At the r2SCAN level, Sr4MgZn (P4/mmm, no. 123) shows a reflectivity for light of wavelength 450 nm of 47 %, a reflectivity for light of wavelength 550 nm of 63 %, a reflectivity for light of wavelength 633 nm of 71 % and a reflectivity for light of wavelength 650 nm of 71 %.
According to r2SCAN, Sc4SnN2S (P-6m2, no. 187) has a reflectivity for light of wavelength 450 nm of 38 %, a reflectivity for light of wavelength 550 nm of 47 %, a reflectivity for light of wavelength 633 nm of 47 % and a reflectivity for light of wavelength 650 nm of 48 %.
According to r2SCAN, BaAu5Ge2 (Immm) has a reflectivity for light of wavelength 450 nm of 53 %, a reflectivity for light of wavelength 550 nm of 55 %, a reflectivity for light of wavelength 633 nm of 54 % and a reflectivity for light of wavelength 650 nm of 54 %.
According to r2SCAN, YbRh6As4 (P-6m2, no. 187) has a reflectivity for light of wavelength 450 nm of 52 %, a reflectivity for light of wavelength 550 nm of 51 %, a reflectivity for light of wavelength 633 nm of 50 % and a reflectivity for light of wavelength 650 nm of 50 %.
According to r2SCAN, Mg5Zn3 (P63/mcm) has a reflectivity for light of wavelength 450 nm of 87 %, a reflectivity for light of wavelength 550 nm of 87 %, a reflectivity for light of wavelength 633 nm of 86 % and a reflectivity for light of wavelength 650 nm of 86 %.
At the r2SCAN level, Sc2RhSi (Amm2) shows a reflectivity for light of wavelength 450 nm of 45 %, a reflectivity for light of wavelength 550 nm of 53 %, a reflectivity for light of wavelength 633 nm of 56 % and a reflectivity for light of wavelength 650 nm of 57 %.
According to r²SCAN+rVV10, Sn6SbTe3S2 (C2/m, no. 12) has a reflectivity for light of wavelength 450 nm of 68 %, a reflectivity for light of wavelength 550 nm of 70 %, a reflectivity for light of wavelength 633 nm of 68 % and a reflectivity for light of wavelength 650 nm of 67 %.
According to r2SCAN, Nb4ZnGaC2 (P-6m2) has a reflectivity for light of wavelength 450 nm of 53 %, a reflectivity for light of wavelength 550 nm of 45 %, a reflectivity for light of wavelength 633 nm of 46 % and a reflectivity for light of wavelength 650 nm of 47 %.
At the r2SCAN level, Ni3Sb2Se2 (C2/m, no. 12) shows a reflectivity for light of wavelength 450 nm of 50 %, a reflectivity for light of wavelength 550 nm of 57 %, a reflectivity for light of wavelength 633 nm of 60 % and a reflectivity for light of wavelength 650 nm of 61 %.
According to r2SCAN, FeB-type NdPt has a reflectivity for light of wavelength 450 nm of 50 %, a reflectivity for light of wavelength 550 nm of 45 %, a reflectivity for light of wavelength 633 nm of 42 % and a reflectivity for light of wavelength 650 nm of 42 %.
At the r2SCAN level, La2PdPtAu (P21/m) shows a reflectivity for light of wavelength 450 nm of 45 %, a reflectivity for light of wavelength 550 nm of 46 %, a reflectivity for light of wavelength 633 nm of 47 % and a reflectivity for light of wavelength 650 nm of 47 %.
According to r²SCAN+rVV10, La4AsP2Te (P2/m, no. 10) has a reflectivity for light of wavelength 450 nm of 32 %, a reflectivity for light of wavelength 550 nm of 30 %, a reflectivity for light of wavelength 633 nm of 30 % and a reflectivity for light of wavelength 650 nm of 30 %.
According to r2SCAN, MgAu2Ga (P63/mmc, no. 194) has a reflectivity for light of wavelength 450 nm of 57 %, a reflectivity for light of wavelength 550 nm of 67 %, a reflectivity for light of wavelength 633 nm of 65 % and a reflectivity for light of wavelength 650 nm of 65 %.
According to r2SCAN, HfNiSb (P-6m2, no. 187) has a reflectivity for light of wavelength 450 nm of 47 %, a reflectivity for light of wavelength 550 nm of 48 %, a reflectivity for light of wavelength 633 nm of 43 % and a reflectivity for light of wavelength 650 nm of 43 %.
According to r2SCAN, YFeNiP2 (I-4m2) has a reflectivity for light of wavelength 450 nm of 44 %, a reflectivity for light of wavelength 550 nm of 46 %, a reflectivity for light of wavelength 633 nm of 47 % and a reflectivity for light of wavelength 650 nm of 49 %.
According to r2SCAN, Mg2In2Ga15 (R-3m) has a reflectivity for light of wavelength 450 nm of 83 %, a reflectivity for light of wavelength 550 nm of 82 %, a reflectivity for light of wavelength 633 nm of 83 % and a reflectivity for light of wavelength 650 nm of 83 %.